DFT results

Measurements on Li2SnS3 (monoclinic, C2/c) find a density of 3.507 g/cm³ (X-ray density).
Task: estimate the r2SCAN+rVV10 result for monoclinic lithium tin sulfide (Li2SnS3) in C2/m, No. 12.
Answer: ρ 3.52 g/cm³, decomposition energy ΔEd (compound minus competing phases) -23 meV atom⁻¹ and cohesive energy per atom 3.72 eV atom⁻¹

Experiment gives TcAl6 (Cmcm) a density of 3.83 g/cm³ (X-ray).
Q: What does r2SCAN give for orthorhombic TcAl6 intermetallic in Cmcm, No. 63?
A: The ρ is 3.88 g/cm³, the decomposition energy ΔEd (compound minus competing phases) is 14 meV atom⁻¹, the cohesive energy per atom is 4.25 eV atom⁻¹ and the total density of states (TDOS) at EF is 0.22 per eV per atom.

Task: estimate the r2SCAN result for antiperovskite La3SnC.
Answer: total magnetic moment per atom 0.00 μB/atom

As measured, TiS2 (P-3m1) has a density of 3.28 g/cm³ and a cohesive energy of 4.94 eV per atom (heats of formation).
Task: estimate the PBE result for trigonal titanium sulfide (TiS2) in P-3m1, No. 164.
Answer: ρ 2.79 g/cm³, decomposition energy ΔEd (compound minus competing phases) -25 meV atom⁻¹, cohesive energy per atom 5.10 eV atom⁻¹ and total density of states (TDOS) at EF 0.07 per eV per atom